Simulation summary

| Crystal | Space group | System | Method | Remark | Result |
|---|---|---|---|---|---|
| As2BaCu2La | No. 164 | - | DFT (PBEsol) | - | density of states within about 0.2 eV of the Fermi level 0.612 states/eV per atom; shear modulus (Hill average) 45.21 GPa; Young's modulus (Hill average) 113.1 GPa; elastic constant C11 152.7 GPa; elastic constant C12 50.17 GPa; elastic constant C13 42.28 GPa |
| Ga4InPSb4 | No. 82 | - | DFT (PBEsol) | - | lowest optical phonon at the zone centre (negative if imaginary) 60.43 cm⁻¹ |
| AsIn5P4 | No. 119 | - | DFT-LDA | - | formation energy -0.2 eV/atom |
| CoMoW2 | No. 40 | - | MS1 | - | volume 15 Å³/atom |
| NaTlSe2 | P-6m2 | - | HSE06 hybrid DFT | doubtful: it includes the strain energy of another functional's geometry | formation energy -0.6 eV/atom |
| AuTiZn2 | No. 123 | - | HSE06 hybrid DFT | without LO-TO splitting | highest zone-center phonon frequency 265 cm-1 |
| BeZn4SeTe4 | Imm2 | - | DD-RSH-CAM | - | theoretical band gap 2.7 eV |
| AlF6Ir | No. 148 | - | HSE06 hybrid DFT | - | theoretical band gap 4.5 eV |
| AuBa4CuP4Pd2 | No. 44 | - | DFT (PBEsol) | - | density of states within about 0.4 eV of the Fermi level 0.327 states/eV per atom; shear modulus (Hill average) 36.35 GPa; Young's modulus (Hill average) 93.35 GPa; highest zone-centre vibration of the computed cell 290.6 cm⁻¹; energy of mixing from Ba2PdCuP2 and Ba2PdAuP2 in the P-6m2 structure -1.763 meV/atom; Poisson's ratio (Hill average) 0.284 |
| cadmium monoxide (CdO) | No. 225 | +1.2% biaxial strain in the (001) plane | PET-OMat-S (machine-learned potential) | - | lowest optical phonon at the zone centre (negative if imaginary) 197.9 cm⁻¹ |
| CGaNbSc2 | No. 123 | - | WC | - | formation energy -0.6 eV/atom |
| AuCd-type NbPt | - | - | DFT (PBEsol) | - | electron-phonon coupling constant λ 0.411; electrons' mean free path at 300 K 6.508 nm |
| NiRu2Y3 | No. 123 | -1% biaxial strain in the (110) plane | SevenNet-0 (machine-learned potential) | - | energy relative to the unstrained cell 1.278 meV/atom; mean in-plane stress, positive in tension -1.065 GPa |
| AlAuRh2 | No. 123 | - | DFT (PBEsol) | - | volume 14 Å³/atom |
| chromium diselenide (CrSe2) | No. 205 | - | r2SCAN+rVV10 | - | net magnetic moment 0.7 μB/atom |
| Ba4GeO8Si | No. 31 | at 16 GPa | rigid-ion Morse (force field) | - | volume 14 Å³/atom |
| Ge3Si3Sn4 | No. 160 | - | GFN1-xTB (tight binding) | - | volume 27 Å³/atom |
| Ge3Hf3N8 | No. 166 | -3% biaxial strain in the (11-20) plane | r2SCAN meta-GGA | - | lattice constant c 14.88 Å; density 9.075 g/cm³; mean distance to the nearest neighbour 1.997 Å; shortest distance from Hf to its first shell of neighbours 1.979 Å; longest distance from Hf to its first shell of neighbours 2.136 Å; strain normal to the (11-20) plane 3.054 % |
| chalcopyrite AuInS2 | - | on the lattice of AgInS2 | r2SCAN meta-GGA | - | mean distance to the nearest neighbour 2.513 Å; mean distance from the Au site to its 4 nearest neighbours 2.535 Å |
| stannic sulfide (SnS2) | No. 60 | - | r2SCAN meta-GGA | - | volume 22 Å³/atom |
| Ga7NP6 | No. 119 | - | DFT (PBEsol) | - | lowest optical phonon at the zone centre (negative if imaginary) 60.50 cm⁻¹ |
| O4PtRu | No. 65 | - | HISS | - | volume 10 Å³/atom |
| AlCCl4CuO | No. 2 | -0.5% uniaxial strain along [100] | rVV10 | - | lowest optical phonon at the zone centre (negative if imaginary) 32.44 cm⁻¹ |
| Ag2CuMo2 | No. 107 | - | EAM (force field) | doubtful: it relaxed to a cell whose proportions differ from the given one's by over 8%; without LO-TO splitting | highest zone-center phonon frequency 204 cm-1 |